Calculated properties

- Ni3Sr2Sb4 (space group P-4m2): r2SCAN meta-GGA shortest Ni–Sb bond length 2.47 angstrom, shortest Sr–Ni bond length 3.41 angstrom
- Pt4Ir2W (space group C2/m): r2SCAN meta-GGA nearest-neighbour spacing d(Ir–Ir) 2.67 angstrom, shortest Ir–Pt bond length 2.68 angstrom, nearest-neighbour spacing d(Pt–Pt) 2.72 angstrom, shortest W–Ir bond length 2.72 angstrom
- Zn2La6N (space group P21/c): r2SCAN meta-GGA shortest La–N bond length 2.54 angstrom, shortest La–Zn bond length 3.07 angstrom
- GaBiO4 (space group Cmmm): r2SCAN meta-GGA shortest Ga–O bond length 1.97 angstrom, shortest Bi–O bond length 2.07 angstrom
- RuGd6Si2S14 (space group P3): r2SCAN meta-GGA shortest Si–S bond length 2.09 angstrom, shortest Ru–S bond length 2.47 angstrom, shortest Gd–S bond length 2.71 angstrom
- VIn3Mg2S8 (space group R-3m): r2SCAN meta-GGA shortest Mg–S bond length 2.44 angstrom, shortest V–S bond length 2.49 angstrom, shortest In–S bond length 2.59 angstrom
- PdLaSi (space group P21/c): r2SCAN meta-GGA nearest-neighbour spacing d(Si–Si) 2.38 angstrom, shortest Pd–Si bond length 2.44 angstrom, shortest La–Pd bond length 2.98 angstrom
- PdSi64 (space group R-3m): r2SCAN meta-GGA nearest-neighbour spacing d(Si–Si) 2.32 angstrom, shortest Pd–Si bond length 2.40 angstrom
- Ba2Zn3InGa4 (space group P-4m2): r2SCAN meta-GGA shortest Zn–Ga bond length 2.63 angstrom, shortest In–Ga bond length 2.76 angstrom, shortest Ba–Ga bond length 3.45 angstrom
- WV3Hf2 (space group R-3m): r2SCAN meta-GGA shortest V–W bond length 2.57 angstrom, shortest Hf–V bond length 3.00 angstrom
- V2Ra3Se8 (space group R-3m): r2SCAN+rVV10 shortest V–Se bond length 2.25 angstrom, shortest Ra–Se bond length 3.26 angstrom
- DyCu6O8Cl (space group Fm-3m): r2SCAN meta-GGA shortest Cu–O bond length 1.91 angstrom, shortest Dy–O bond length 2.30 angstrom, shortest Cu–Cl bond length 3.24 angstrom